Computed values

With r²SCAN, we obtain for tetragonal Co7Fe (P4/mmm, no. 123) a number of electrons in occupied 3d states per Fe atom of 6.7, a barycentre of the filled part of the Fe 3d band referenced to the Fermi energy of -3.07 eV, a number of electrons in occupied 3d states per Co atom of 7.8 and a barycentre of the filled part of the Co 3d band referenced to the Fermi energy of -2.85 eV. Calculations on cubic NiCoZrSc (F-43m, no. 216) with r²SCAN yield a magnetization M of 0.0 μB per atom.